DFT results

Formula & Case & Theory & new Ge-H bond length in the product [Å] \\
\hline
H-terminated Ge(111) (one H per surface Ge atom) & etch step (*Ge)GeH2Cl → *GeH + GeHCl(g) (GeHCl leaving), 1.25 nm² cell & r²SCAN+rVV10 & 1.54 \\